DFT results

Q: What does PBEsol+DMFT give for Pd₂TeSe₆ (P3̄1m)?
A: The largest persistent d-electron local moment in the paramagnet is 0.066 μ_B, the highest instantaneous on-site magnetic moment of the d electrons is 0.931 μ_B and the mass enhancement m*/m is 1.042.

Q: What does PBEsol+DMFT give for Y₃MnAl₃Ga₂ intermetallic (P6̄2m)?
A: The largest persistent d-electron local moment in the paramagnet is 3.012 μ_B and the highest instantaneous on-site magnetic moment of the d electrons is 3.256 μ_B.

Task: estimate the PBEsol+DMFT result for CsTl2NbS4 (I-42m).
Answer: largest persistent d-electron local moment in the paramagnet 0.048 μ_B and highest instantaneous on-site magnetic moment of the d electrons 1.651 μ_B

Task: estimate the PBEsol+DMFT result for tetrataenite (NiFe) (applied [001]–[110] shear of +4.5%).
Answer: largest persistent d-electron local moment in the paramagnet 2.076 μ_B and highest instantaneous on-site magnetic moment of the d electrons 2.499 μ_B

Task: estimate the PBEsol+DMFT result for MgMnZn (P4/nmm).
Answer: largest persistent d-electron local moment in the paramagnet 0.848 μ_B, highest instantaneous on-site magnetic moment of the d electrons 2.187 μ_B and mass enhancement m*/m 1.885

Q: What does PBEsol+DMFT give for VAu2 (Cmcm) (-4.5% uniaxial strain along [100])?
A: The largest persistent d-electron local moment in the paramagnet is 2.072 μ_B and the highest instantaneous on-site magnetic moment of the d electrons is 2.664 μ_B.

Task: estimate the PBEsol+DMFT result for Fe₃Pt₄Al intermetallic (Pmmm).
Answer: largest persistent d-electron local moment in the paramagnet 2.549 μ_B and highest instantaneous on-site magnetic moment of the d electrons 2.774 μ_B